Task: estimate the rev-vdW-DF2//r2SCAN+rVV10 result for the reaction 1/2 Cl2(g) → Cl(surface) on Cl-adsorbed β-Si$_3$N$_4$(0001) (rearranged, initially bare, 4.0 atoms/nm²) (1.50 nm² cell) (remark: not checked against measurements; a rebuilt layer, which a real surface needn't reach; its edge-sharing tetrahedra may be unusually reactive).
Answer: ΔE$_r$ averaged over coverage from 0 to this value -2.30 eV and average reaction energy from 2.7 per nm² to this coverage -2.68 eV

Task: estimate the LAK on r2SCAN geometries result for a Ga atom (neighbours O at 1.82, 1.83, 1.85 and 1.85 Å; nearest metal Ga at 2.96 Å; 2.15 Å from the defect) at an O vacancy with one H 3.4 Å away (charge 0; as H on metal; the missing O was bonded to 3 Ga; the metals nearest to the vacant site are Ga at 2.2 Å, Ga at 2.4 Å, Ga at 2.6 Å, Ga at 3.1 Å and Ga at 3.3 Å) in a-Ga$_2$O$_3$ (remark: not checked against measurements; a learned potential made the glass; the isotropic part lacks core polarization; this form is never the stable one in HSE06).
Answer: a$_{iso}$ for ⁶⁹Ga -17.0 MHz, principal value of A(⁶⁹Ga) with the smallest magnitude -16.4 MHz, principal value of A(⁶⁹Ga) with the second-largest magnitude -16.7 MHz and principal ⁶⁹Ga hyperfine coupling constant of largest magnitude -17.8 MHz

Q: What does RPBE-D3//r2SCAN+rVV10 give for atomic N adsorbed on α-cristobalite SiO2(101) with 4.9 NH2 per nm² (coverage 0.61 per nm², reacted: N2H2 (with NH2 from the surface, on Si)) (remark: not checked against measurements; the surface is metastable, as it has a lower form; other products may be lower)?
A: The reactive adsorption energy E$_{ads}$ vs. gas-phase adsorbate (more negative = stronger binding) is -2.63 eV.

Task: estimate the r2SCAN ΔSCF result for an In atom (with a share of the trapped electrons; neighbours O at 2.16, 2.23, 2.25, 2.41 and 2.43 Å; nearest metal Zn at 2.91 Å; 1.75 Å from the defect) at an O vacancy holding one H (charge -1; as H on metal; the missing O was bonded to 3 In; nearest metals In at 1.7 Å, In at 1.7 Å, In at 2.2 Å, Zn at 3.1 Å and Zn at 3.3 Å) in amorphous InGaZnO4 of low density (4.75 g/cm³) (remark: not checked against measurements; a learned potential made the glass; it may ionize in a larger cell; metals trap two of the electrons, and in HSE06 such forms are almost never as stable as charge +1; without the cell's charged background, about 0.2 eV higher per unit of positive charge).
Answer: In 3d core-level binding energy shift relative to the In average in the defect-free film -0.49 eV